Compound	Symmetry	Functional	Result
monoclinic Cu2ZrTe3	#12	DFT-r2SCAN	bulk modulus 44 GPa
MnAlSiO5	Pnnm	r2SCANh	net moment 0.00 μB/atom